DFT results

[DFT-r2SCAN] TiN (titanium(III) nitride) (Fm-3m), yttrium diffusion by exchange with a vacancy, on Ti's site, paired with a vacancy of Ti (remark: not checked against measurements; activation energies built on it missed their lab check): migration barrier in all three dimensions = 3.61 eV, highest transition-state energy among the impurity hops, referenced to the ground-state impurity–vacancy complex = 3.61 eV